Calculated properties

According to r2SCAN, Rb2CuAgZn2Se4 [C2/m] (remark: doubtful: the cell and its end members may not have kept one structure) has a ΔE<sub>mix</sub> vs. Cmme RbAgZnSe<sub>2</sub> and Cmme RbCuZnSe<sub>2</sub> of -1.068 meV atom⁻¹.